Computed values

Formula & Symmetry & Method & Volume [Å³ per atom] \\
\hline
SrRh12Si6 & R-3m & r²SCAN & 15.2 \\